| Compound | Case | Method | Remark | Result |
|---|---|---|---|---|
| amorphous indium gallium oxide with an atomic In:Ga ratio of 1:5 | O vacancy holding one H (charge 0; as H on metal; the missing O was bonded to 3 Ga; nearest metals Ga at 2.1 Å, Ga at 2.3 Å, Ga at 2.5 Å, Ga at 3.2 Å and In at 3.4 Å) | LAK on r2SCAN geometries | not checked against measurements; a learned potential made the glass; this form is never the stable one in HSE06 | rms EPR linewidth ΔB$_{rms}$ (whole pattern, In, Ga and H hyperfine structure) 111.2 mT; rms width of the whole ESR spectrum from In, Ga and H hyperfine coupling with the dominant nucleus omitted 11.9 mT; fractional spin participation ratio in a supercell of approximately 180 atoms 0.031 |
| Ga$_2$O$_3$ with an amorphous structure | O vacancy (charge +1) | r2SCAN meta-GGA | not checked against measurements; a learned potential made the glass; such forms are almost never the stable ones; some sites may ionize in a larger cell; some sites aren't minima in HSE06 | SD of the complete ESR hyperfine pattern from In, Ga and H (36-site average) 108.9 mT; minimum standard deviation of the full EPR spectrum due to In, Ga and H hyperfine coupling among 36 sites 51.0 mT; maximum standard deviation of the full EPR spectrum due to In, Ga and H hyperfine coupling among 36 sites 208.1 mT; standard deviation (1σ) across 36 sites of the overall rms ESR linewidth from In, Ga and H hyperfine coupling 38.5 mT |